Computed values

Q: What does r²SCAN give for Li$_{2}$Hg$_{2}$TeO$_{6}$ [C2/m]?
A: The electron effective mass along an axis tilted 20 degrees from [10$\bar{1}$] is 0.43 m0, the electron m* (∥ b) is 0.80 m0 and the electron mass in a direction 21° away from the perpendicular to the b–c plane is 1.1 m0.